We ran r2SCAN+U on monoclinic ZnMnSi$_2$O$_6$ [C2/c] and found that its highest magnetic moment on any atom is 4.23 Bohr magnetons, its volume magnetization μ$_{0M}$ is 0.00 T and its magnetic energy difference ΔE = E$_{other}$ − E$_{FM}$ (lowest-energy other order) is -1 meV per magnetic atom.
When orthorhombic InGaGeS [I2$_1$2$_1$2$_1$] is calculated with r²SCAN, the E$_{form}$ is -0.35 eV per atom.
We ran r²SCAN on the cubic Al$_3$TiN$_4$(100) surface [Pm$\bar{3}$m] and found that its specific surface energy is 1.48 J m⁻².
When the hexagonal CaSmGa(10$\bar{1}$1) surface [P6$_3$/mmc] is calculated with r²SCAN, the specific surface energy is 1.05 J m⁻².
We ran RPBE on the monoclinic GaV$_3$O$_9$(100) surface [C2/c] (remark: relaxed again to a volume 10% larger than its try's) and found that its NH$_3$ adsorption energy using the revised PBE functional of Hammer, Hansen and Nørskov is -1.48 eV.
We ran r²SCAN on hexagonal Mn$_3$Ni [P6$_3$/mmc] and found that its bulk modulus K is 113 GPa.
We ran r²SCAN on Cu2CdSnTe2S2 [Fmm2] and found that its energy cost of the most favourable interchange of two atoms of different species is 0.20 eV.
We ran NEVPT2 on Cd4TeSe2S [I-42m] and found that its ligand-field excitation energy to the ⁴T_1(F) state of cobalt(II) is 0.643 eV and its Co²⁺ ⁴T_1(P) band position is 2.24 eV.
When monoclinic Li$_2$NiTiO$_4$ [P2/m] is calculated with r2SCAN+U, the net magnetic moment μ is 0.00 Bohr magnetons per atom.
When D019 Co$_3$Pt is calculated with r²SCAN, the volume per atom is 12.0 Å³/atom.
We ran r²SCAN on tetragonal Fe$_3$Co$_4$Ge [P4/mmm] and found that its highest magnetic moment on any atom is 3.15 Bohr magnetons, its volume magnetization μ$_{0M}$ is 1.99 T, its absolute DOS spin polarization at E$_F$ is 28 % and its magnetic energy difference ΔE = E$_{other}$ − E$_{FM}$ (lowest-energy other order) is 191 meV per magnetic atom.
When monoclinic La$_3$B$_6$C$_2$N [C2/m] is calculated with r²SCAN, the calculated energy band gap is 0.00 eV.
When the (110) surface of Cu2Ga2TeS3 [C2] is calculated with r²SCAN, the specific surface energy is 0.46 J m⁻².
When the monoclinic Ba$_2$Mn$_2$As$_2$O(40$\bar{1}$) surface [C2/m] is calculated with r²SCAN, the specific surface energy is 0.64 J m⁻².
We ran HSE on tetragonal PZT 75/25 [I4mm] and found that its calculated energy band gap is 3.27 eV.
When orthorhombic CaAg$_4$Al [Cmmm] is calculated with r²SCAN, the average energy of a set of vacancies is 0.96 eV.
We ran r2SCAN+rVV10 on the tetragonal HgCdS$_2$(101) surface [I$\bar{4}$2d] and found that its specific surface energy is 0.55 J m⁻².
When DyHg2Sn [P4/mmm] is calculated with r²SCAN, the volume per atom is 23.8 Å³/atom.
When monoclinic iron(II) diphosphate [P2$_1$/c] is calculated with r2SCAN+U, the ρ$_{calc}$ is 3.89 g/cm^3 and the energy above the convex hull of competing phases is -19 meV atom⁻¹.
We ran r²SCAN on the orthorhombic Y$_2$Cu$_3$(010) surface [Cmcm] (slab: large) and found that its DFT-r2SCAN H$_2$O adsorption energy is -0.85 eV, its DFT-r2SCAN NH$_3$ adsorption energy is -0.94 eV and its r2SCAN adsorption energy difference (H$_2$O minus NH$_3$) is 0.092 eV.
We ran HSE on monoclinic K$_2$Ni(NO$_3$)$_4$ [Cc] and found that its calculated energy band gap is 4.90 eV.
When orthorhombic TaW [Cmmm] is calculated with revTPSS, the net magnetic moment μ is 0.00 Bohr magnetons per atom.
We ran HSE on tetragonal Pb$_2$HfTiO$_6$ [I4mm] and found that its E$_{form}$ is -2.45 eV per atom.
When monoclinic Ag$_2$HfTe$_3$ [C2/m] is calculated with HSE, the calculated lowest direct bandgap is 1.15 eV and the calculated electronic band gap E$_g$ with SOC included is 0.89 eV.